{"compound": "BiSe2", "space_group": "Ibam", "method": "PBEsol", "energy of formation [eV/atom]": -0.13}